DFT-r2SCAN run on triclinic CoSb2F12 (space group P-1) finished: max. atomic spin moment m_s = 2.711 μ_B
DFT (LDA) run on (11-20) hexagonal KCrO2 surface (space group P6_3/mmc), film 7.6 angstroms in thickness (remark: not the ground state) finished: max. atomic spin moment m_s = 3.045 μ_B
SCAN+rVV10 run on LiLa2FeO6 (space group R-3) (remark: not the ground state) finished: max. atomic spin moment m_s = 2.449 μ_B
mTASK run on scheelite-type EuMoO4 finished: max. atomic spin moment m_s = 6.599 μ_B
DFT-PBEsol run on rhombohedral Ca2LaFeO6 (space group R-3) (remark: not the ground state) finished: max. atomic spin moment m_s = 2.312 μ_B
vdW-DF-cx run on Y3RuO6 (space group R-3) finished: max. atomic spin moment m_s = 1.411 μ_B
DFT-r2SCAN run on monoclinic SrFeO2Cl (space group C2/m) (remark: not the ground state) finished: max. atomic spin moment m_s = 3.922 μ_B
SOGGA run on trigonal Ba3NiGe2O8 (space group P-3m1) finished: max. atomic spin moment m_s = 1.586 μ_B
DFT-r2SCAN run on Rh2O3(II)-type Al2O3, point defect Mo(Al), 12.5% Mo-doped (remark: doubtful: differences from other cells or methods may come from unequal k-meshes, smearings or other settings) finished: max. atomic spin moment m_s = 1.855 μ_B
DFT-HSE06 run on monoclinic Sr2CuF8 (space group C2/m) finished: max. atomic spin moment m_s = 0.567 μ_B, median optical transition energy = 4.908 eV
DFT-PBEsol run on Ti2OF5 (space group Imm2), V substituting for Ti, 1 in 8 (remark: doubtful: two programs disagree under PBEsol) finished: max. atomic spin moment m_s = 1.573 μ_B
DFT-r2SCAN run on triclinic BiO2 (space group P-1), point defect Cr(Bi) (6-fold site), on 1 of 12 sublattice sites (remark: doubtful) finished: max. atomic spin moment m_s = 0.889 μ_B
r2SCAN+SOC run on CdCl2-type CoCl2 (space group R-3m), 2D sheet, 1 ML finished: max. atomic spin moment m_s = 2.626 μ_B, magnitude of the largest atomic orbital magnetic moment = 0.084 μ_B
LAK run on tetragonal GeS2 (space group I-42d), point defect In(Ge), on 1 of 16 sublattice sites finished: max. atomic spin moment m_s = 0.082 μ_B
DFT-HSE06 run on tetragonal CuMn2Se4 (space group I4_1/amd) finished: max. atomic spin moment m_s = 4.113 μ_B
DFT-r2SCAN run on monoclinic MgVO2 (space group C2/m) finished: max. atomic spin moment m_s = 2.278 μ_B
DFT-r2SCAN run on (0 1 0) double perovskite Ca2ScOsO6 surface, film 8.4 angstroms in thickness (remark: not the ground state) finished: max. atomic spin moment m_s = 1.588 μ_B
r2SCAN-L run on tetragonal KNa2NiO2 (space group I4/mmm) finished: max. atomic spin moment m_s = 0.778 μ_B
vdW-DF-C09 run on monoclinic MgMoF6 (space group C2/m) finished: max. atomic spin moment m_s = 1.585 μ_B
DFT-r2SCAN run on AgCuF3 (space group Pnma), (100) surface, 11.1 Å film finished: max. atomic spin moment m_s = 0.779 μ_B
optPBE-vdW run on cubic MgV4S8 (space group F-43m) finished: max. atomic spin moment m_s = 1.446 μ_B
PBEsol+SOC run on orthorhombic LiNd2O3H (space group Immm) finished: max. atomic spin moment m_s = 2.797 μ_B, magnitude of the largest atomic orbital magnetic moment = 1.914 μ_B
DFT-HSE06 run on (0 0 1) cubic CrSbSe surface (space group P2_13), film 12.6 angstroms in thickness finished: max. atomic spin moment m_s = 3.424 μ_B
r2SCAN+rVV10 run on rhombohedral CaSc2MoO6 (space group R3) finished: max. atomic spin moment m_s = 1.263 μ_B